Calculated properties

r2SCAN predicts that C-site F impurity at the Lomer edge dislocation with Si core in C1 Si1 (F$\bar{4}$3m) (Burgers vector 1/2⟨110⟩, line along ⟨110⟩, glide plane (001), core structure: 5/7 ring, one defect per 12.3 Å of line) (remark: this method missed its lab check in Si; an electronic state is unsure; the crystal between the cell's cores is strongly sheared) has a binding energy to the dislocation (positive = attractive) at a Fermi level 0.34 eV above the VBM of 2.72 eV and a binding energy to the dislocation (positive = attractive) at a Fermi level 1.66 eV above the VBM of 3.59 eV.